First-principles data

Q: What does DFT-r2SCAN give for LiLa2ThS5 (Cmc21)?
A: The absolute value of the nuclear quadrupole coupling constant of thorium is 727 MHz and the highest Th NQR frequency is 197 MHz.

Q: What does DFT-r2SCAN give for Y2RuGe (P21/m)?
A: The 4p orbital population per Ge atom (occupied states) is 3.0 and the occupied Ge 4p band center relative to the Fermi level is -2.71 eV.